formula & case & functional & remark & ΔE of reaction with adsorbates at infinite separation [eV] \\
\hline
the reaction O2* → 2 O* on Ru(0001) precovered with 2.9 PF3 per nm² & 1.02 nm² cell & optB88-vdW//rev-vdW-DF2 & not checked against measurements; an adsorbed state may be short-lived & -3.74 \\